Simulation summary

crystal	symmetry	case	theory	remark	surface formation energy [J m⁻²]
Ga2AsSb (001)	P21	film thickness 10.9 Å	HISS+SOC	doubtful: it includes the strain energy of another functional's geometry	0.37